Calculated properties

Zr2Hf5C3N4 (Cm, No. 8), Bi_{Zr} center (next to 3 C and 3 N), 1 out of 6
functional: PET-MAD-S 1.6 (machine-learned potential)
substitution energy E_sub: 6.87 eV

Pd5PtLa8 (I-4, No. 82), Ni_{Pd} center (site 1 of 2), 1 out of 10
functional: DFT-r2SCAN
substitution energy E_sub: 1.22 eV